Simulation summary

r2SCAN run on TaVWRu in P4mm, -3% uniaxial strain along [110] finished: cell volume per atom = 15.0 Å3/atom